reaction Ru(C6H6)(chd)* → Ru(chd)* + C6H6* on Ru(0001) precovered with 7.5 NH per nm², 1.59 nm² cell, chd: 1,3-cyclohexadiene; RPBE//rev-vdW-DF2 (remark: the path may rise further; only an estimate, as no saddle converged; the reactant is unbound in this method, so this means little); activation barrier relative to the adsorbed reactant: 2.03 eV